## trigonal InPtLaO6 [P312]
MACE-MPA-0 (machine-learned potential) results
shear modulus (Hill average): 31.88 GPa
Young's modulus (Hill average): 86.67 GPa
elastic constant C11: 171.7 GPa
elastic constant C12: 110.1 GPa
elastic constant C13: 76.80 GPa
elastic constant C33: 106.1 GPa

## tetragonal RuIrScB2 [I-4m2]
MACE-MPA-0 (machine-learned potential) results
shear modulus (Hill average): 85.57 GPa
Young's modulus (Hill average): 221.5 GPa
elastic constant C11: 291.3 GPa
elastic constant C12: 139.3 GPa
elastic constant C13: 139.2 GPa
elastic constant C33: 215.7 GPa

## tetragonal Bi2Sc2Rb2Te [I4/mmm]
PET-OMat-S (machine-learned potential) results
shear modulus (Hill average): 10.96 GPa
Young's modulus (Hill average): 28.02 GPa
elastic constant C11: 71.80 GPa
elastic constant C12: 9.80 GPa
elastic constant C13: 4.50 GPa
elastic constant C33: 28.28 GPa

## trigonal Al6RhRuW4 [P-3m1]
PET-OMat-S (machine-learned potential) results
shear modulus (Hill average): 114.6 GPa
Young's modulus (Hill average): 285.9 GPa
elastic constant C11: 329.6 GPa
elastic constant C12: 79.47 GPa
elastic constant C13: 129.8 GPa
elastic constant C33: 371.8 GPa